Calculated properties

## Al3AsSb2 (space group Cm)
DFT (PBEsol) results
ΔEf: -0.19 eV per atom

## intermetallic AuCuPdSn (space group P3m1)
SevenNet-l3i5 (machine-learned potential) results
atomic volume: 19.4 Å^3/atom

## Cd2HgZn3Se6 (cadmium mercury zinc selenide) (space group P3m1)
DFT (PBEsol) results
atomic volume: 25.4 Å^3/atom

## Gd2VC4 (gadolinium vanadium carbide) (space group Ibam)
PBE+U results
largest local magnetic moment (spin contribution): 6.870 Bohr magnetons

## ZrNBr (zirconium nitride bromide), two-dimensional structure, -1% in-plane biaxial strain
TPSS results
electron affinity: 4.51 eV

## Y2TaNbO8 (space group P2)
DFT-LDA results
directionally averaged hole effective mass (harmonic mean): 1.753 m₀

## YScIn2N4 (yttrium scandium indium nitride) (space group Cm), +3% shear deformation between [001] and [010]
r2SCAN meta-GGA results
mean nearest-neighbour distance: 2.283 Å
shortest center-to-vertex distance in the In coordination polyhedron: 2.286 Å
longest In bond length in the first coordination shell: 2.408 Å

## NaPdFeF6 (sodium palladium iron fluoride) (space group P42nm)
PBE+U results
ΔEf: -2.35 eV per atom

## Ta2WCN2 (space group P-6m2)
PET-OMat-S (machine-learned potential) results
ΔEf: -0.66 eV per atom

## zincblende cadmium(II) sulfide (space group F-43m), +2% [111] uniaxial strain
PBE+D3(BJ) results
E_strained − E_unstrained: 1.864 meV per atom
uniaxial stress (tension positive): 1.323 GPa

## Au4SnSb (gold tin antimonide) (space group R3), 8 GPa
PET-MAD-S 1.6 (machine-learned potential) results
atomic volume: 19.2 Å^3/atom

## LaLuAl2O6 (space group Pmma), -2.4% biaxial strain in the (010) plane
DFT (PBE) results
E_strained − E_unstrained: 17.49 meV per atom
average in-plane stress (tensile positive): -11.08 GPa